At the PET-OMat-S (machine-learned potential) level, Sc₄Co₂Au (space group R3̄m) shows a lowest ω_opt(Γ) (< 0 if imaginary) of 102.0 1/cm.

According to GAM, Bi₃Se₃O(0001) (space group P6₃/m) (t_film = 9.0 Å) has a DOS within ~0.2 eV of EF of 0.286 states/eV per atom.

According to PBEsol, a neutral vacancy on the S sublattice (V_S) in Y₂SiS (space group I4₁/amd) (32-atom supercell, elemental reference states) has an E_f of 4.8 eV.

According to HSE06, ordered In₀.₂Al₀.₈As₀.₄Sb₀.₆(010) (space group Cm) (t_film = 8.5 Å) has a mean NN distance of 2.545 angstrom, a height difference between the highest and lowest nuclei in the film of 7.404 angstrom and a minimum nearest-neighbour distance of 2.424 angstrom.

At the r²SCAN level, Ni₂Co₃Ru₅ (space group Amm2) shows a DOS within ~0.4 eV of EF of 1.115 states/eV per atom, a spin polarization near EF of -20.14 % and a maximum local spin moment of 1.865 μ_B.

According to HSE12s+SOC, AgBrCl (space group P2₁/m) has a DOS within ~0.2 eV of EF of 0.619 states/eV per atom.

At the r2SCAN+rVV10 level, Sr₃PbTe₄(110) (space group P4/mmm) (t_film = 6.6 Å) shows a calculated electronic band gap of 2.1 eV.

According to LDA+SOC, Nb substituting for U in UReB4 (space group Cmmm) (1 in 4) has a DOS within ~0.4 eV of EF of 0.577 states/eV per atom.

According to r²SCAN, a neutral vacancy on the Sn sublattice (V_Sn) in Hf₂SnSb₃ (space group P4̄m2) (24-atom supercell) has an average nearest-neighbor outward relaxation at the defect site of -0.070 angstrom and a maximum host-atom displacement of 0.198 angstrom.

At the HSE06+D3(BJ) level, a nanosheet of ordered MoSe₁.₈Te₀.₂ (space group Cm) (1L) (remark: doubtful) shows an ionization energy of 5.8 eV.

At the HSE06 level, a neutral vacancy on the Hg sublattice (V_Hg) in AgHgF₆ (space group P1̄) (32-atom supercell) shows a DOS within ~0.4 eV of EF of 0.136 states/eV per atom.

According to PET-OMAD-S (machine-learned potential), a neutral vacancy on the Rh sublattice (V_Rh) (site 3 of 3) in Sr₂Rh₄PdSb₃ (space group P4̄m2) (30-atom supercell, elemental reference states) has an E_f of 0.1 eV.